[rev-vdW-DF2] bare α-quartz SiO2(0001), closed by siloxane bridges, band of the antisymmetric N-C stretch of CH3 bonded to N (mixed with the rock of CH3 bonded to N; one mode per cell) at the reacting site after the step SiMe3(NMe2) → SiMe3* + NMe2*, 1.4 nm² cell (remark: not checked against measurements; the product may have lower forms): infrared band strength per cell for out-of-plane polarisation = 0.1 km/mol